Calculated properties

Within r²SCAN, amorphous Zr60Ta26Al14 (remark: a learned potential made the glass) is found to have a mass density (ρ) of 8.337 g/cm3, a mean coordination of 12.3, a bond length averaged over all bonds of 3.097 Å and a formation energy per atom (E_form) of 0.0221 eV/atom.
Within r2SCAN+rVV10, amorphous ZrO₂-Ta₂O₅ (molar ratio 80.2:19.8) (remark: a learned potential made the glass) is found to have a mass density (ρ) of 6.445 g/cm3, an E of 126 GPa, an average cation coordination of 6.29, a bond length averaged over all bonds of 2.089 Å and a formation energy per atom (E_form) of -3.43 eV/atom.
Within r2SCAN+rVV10, amorphous SiO₂-La₂O₃-Al₂O₃ (molar ratio 79.5:14.5:6) (remark: a learned potential made the glass) is found to have a mass density (ρ) of 3.434 g/cm3, an E of 65.9 GPa, an average cation coordination of 4.65, a bond length averaged over all bonds of 1.942 Å and a formation energy per atom (E_form) of -3.20 eV/atom.
amorphous Al₂O₃-Y₂O₃-HfO₂ (molar ratio 55.8:21.2:23) was studied in r2SCAN+rVV10 (remark: a learned potential made the glass), where its mass density (ρ) equals 4.730 g/cm3, its E equals 136 GPa, its average cation coordination equals 5.29, its bond length averaged over all bonds equals 2.012 Å and its formation energy per atom (E_form) equals -3.46 eV/atom.
amorphous GeO₂-SiO₂-B₂O₃-P₂O₅ (molar ratio 39.2:34.2:14.6:12) was studied in r2SCAN+rVV10 (remark: a learned potential made the glass), where its mass density (ρ) equals 2.777 g/cm3, its E equals 50.1 GPa, its average cation coordination equals 3.87, its bond length averaged over all bonds equals 1.607 Å and its formation energy per atom (E_form) equals -2.32 eV/atom.
amorphous Si60B40 oxynitride with 22% N was studied in r2SCAN+rVV10 (remark: a learned potential made the glass), where its mass density (ρ) equals 2.243 g/cm3, its E equals 78.8 GPa, its average cation coordination equals 3.57, its bond length averaged over all bonds equals 1.571 Å and its formation energy per atom (E_form) equals -2.33 eV/atom.
Within r2SCAN+rVV10, amorphous Hf54Al28Si18 oxynitride with 14% N (remark: a learned potential made the glass) is found to have a mass density (ρ) of 6.876 g/cm3, an E of 140 GPa, an average cation coordination of 5.31, a bond length averaged over all bonds of 1.978 Å and a formation energy per atom (E_form) of -3.14 eV/atom.
Within r2SCAN+rVV10, amorphous Ga₂O₃/SnO₂-doped ZnO (7.5 mol% Ga₂O₃ and 6.5 mol% SnO₂) (remark: a learned potential made the glass) is found to have a mass density (ρ) of 5.594 g/cm3, an E of 97.4 GPa, an average cation coordination of 4.28, a bond length averaged over all bonds of 1.973 Å and a formation energy per atom (E_form) of -1.64 eV/atom.
amorphous Si57La37Zn6 oxide was studied in r2SCAN+rVV10 (remark: a learned potential made the glass), where its mass density (ρ) equals 4.202 g/cm3, its E equals 73.9 GPa, its average cation coordination equals 5.17, its bond length averaged over all bonds equals 2.100 Å and its formation energy per atom (E_form) equals -3.25 eV/atom.
amorphous Nb₂O₅-HfO₂-Al₂O₃ (molar ratio 32.4:62.1:5.5) was studied in r2SCAN+rVV10 (remark: a learned potential made the glass), where its mass density (ρ) equals 6.585 g/cm3, its E equals 116 GPa, its average cation coordination equals 6.03, its bond length averaged over all bonds equals 2.031 Å and its formation energy per atom (E_form) equals -3.25 eV/atom.
amorphous HfO₂-Ta₂O₅ (molar ratio 72.6:27.4) was studied in r2SCAN+rVV10 (remark: a learned potential made the glass), where its mass density (ρ) equals 8.440 g/cm3, its E equals 118 GPa, its average cation coordination equals 6.03, its bond length averaged over all bonds equals 2.049 Å and its formation energy per atom (E_form) equals -3.39 eV/atom.
amorphous TiO₂-HfO₂-ZrO₂-SiO₂ (24 mol% HfO₂, 17 mol% ZrO₂ and 5 mol% SiO₂, balance TiO₂) was studied in r2SCAN+rVV10 (remark: a learned potential made the glass), where its mass density (ρ) equals 5.516 g/cm3, its E equals 131 GPa, its average cation coordination equals 5.91, its bond length averaged over all bonds equals 2.009 Å and its formation energy per atom (E_form) equals -3.44 eV/atom.